First-principles data

| Formula | Symmetry | System | Theory | Result | expt. |
|---|---|---|---|---|---|
| W2Ge3 | I4/mmm | - | r2SCAN | density 12.85 g/cm3; mean nearest-neighbour (NN) spacing 2.680 angstrom; lattice constant a 3.253 angstrom; c-axis lattice parameter 14.30 angstrom; ⟨d_NN⟩ (Ge site, 10-fold coordination) 2.741 angstrom | - |
| zinc-blende BP | F-43m | -1% uniaxial strain along [110] | PBEsol | density 3.026 g/cm3; mean nearest-neighbour (NN) spacing 1.949 angstrom; minimum first-shell coordination distance d_min of P 1.949 angstrom; maximum first-shell P–neighbour separation r_max 1.957 angstrom; average Poisson strain 0.122 % | unstrained BP (sphalerite, F-43m): density 2.9 g/cm³ (low-temperature form) |